First-principles data

crystal	symmetry	functional	G [GPa]	modulus of elasticity [GPa]	experimental value
VWO5	P4/n	r2SCAN+U+rVV10	36	81	-
palmierite-type Ba3Nb2O8	R-3m	r2SCAN meta-GGA	28	73	-
yavapaiite-type BaSn(PO4)2	-	r2SCAN meta-GGA	42	104	-
CuAlSiO4	R3c	r2SCAN meta-GGA	27	70	-
Sc4Pt3Ag	R-3m	r2SCAN meta-GGA	36	100	-
Pu2Si3	Cmcm	r2SCAN meta-GGA	60	146	-
Ba3Ge6O9N4	P3	r2SCAN meta-GGA	41	104	-
ScGeSi	Cmcm	r2SCAN meta-GGA	67.1	161	-
2H-aluminium nitride	-	r2SCAN+rVV10	132	328	shear modulus = 137 GPa (ceramic, 298 K, hot-pressed), Young's modulus = 310 GPa (hexagonal)
Sc5Ga2Sb2	Cmce	r2SCAN meta-GGA	43	110	-
CrMoF6	R-3	r2SCAN+U	31	70	-
Y2PdSb2	P63mc	r2SCAN+rVV10	42	107	-